formula	space group	system	theory	result
Co3Pt2Si10	I4/mmm	-1.5% biaxial strain in the (100) plane, other dimensions held	r²SCAN	density of states within about 0.4 eV of the Fermi level 0.204 states/eV per atom; energy relative to the unstrained cell 8.715 meV/atom; mean in-plane stress, positive in tension -6.901 GPa
Sc₂BN₃	Immm	-	GW (G0W0 from PBE)	computed band gap 1.13 eV